Simulation summary

GdCuZn2 (Pnma)
functional: r2SCAN+rVV10
calculated electronic band gap: 0.00 eV

MgRuO4 (P2/c, No. 13)
functional: r²SCAN
ΔHf: -1.60 eV per atom

SmMoO4Cl (C2/m, No. 12)
functional: HSE
remark: 4f levels left out
calculated electronic band gap: 3.91 eV

SrTa2O3(PO4)2 (R-3m), (0001) surface
functional: r²SCAN
γ_surf: 0.63 J m⁻²

Ag2C3Se3(111) slab (P-1, No. 2)
functional: r²SCAN
workfunction: 5.18 eV

In2AlN3 (Cmc2_1, No. 36)
functional: HSE
calculated lowest direct bandgap: 2.07 eV
calculated electronic band gap Eg with SOC included: 2.07 eV

Nb10Ge7 (P-31m, No. 162), neutral Nb vacancy defect, at the Nb-rich extreme
functional: r²SCAN
formation energy E_f: 1.62 eV

HfZr3C2 (P-3m1), dilute Si solute
functional: r²SCAN
C-site substitutional solution enthalpy of Si: -0.05 eV
E_sol(Si_C) at the solubility limit: 2.41 eV
relaxation volume of Si on the C site: 10.2 Å3

La28Pd11Pt (Cm, No. 8)
functional: r²SCAN
density: 7.08 g/cm3
energy relative to competing phases: 0 meV/atom
atomisation energy per atom: 4.58 eV per atom
D(EF): 1.03 per eV per atom

Al2SeO6 (Pnnm, No. 58)
functional: r2SCAN+rVV10
average volume per atom: 9.3 Å3/atom

Pb4Zr3TiO12 (I4mm), interstitial Sn
functional: r2SCAN, against HSE06's band edges
donor energy level below the bottom of the conduction band: 0.16 eV
deepest defect transition level, from the nearer of the VBM and CBM: 0.94 eV

Sr4BiZrV6O22 (P1, No. 1)
functional: r²SCAN
bulk modulus: 74 GPa

Sc3BC3 (C2/m, No. 12)
functional: r²SCAN
bulk modulus: 143 GPa

SbTeSe4(001) slab (P2/m, No. 10)
functional: r2SCAN+rVV10
γ_surf: 0.18 J m⁻²

PtSnO4(310) slab (I4_1md, No. 109)
functional: r²SCAN
remark: may be polar
γ_surf: 1.78 J m⁻²

AgMg2GaTe4 (I-42m, No. 121), interstitial Na atom
functional: the study of a defect (r2SCAN+rVV10, against HSE06's band edges, with one trapped carrier's self-interaction removed)
formation energy of the defect with the Fermi level at mid-gap, under growth conditions that favour it: 1.08 eV
energy to form the interstitial from its elemental reservoir at a mid-gap Fermi level: -0.60 eV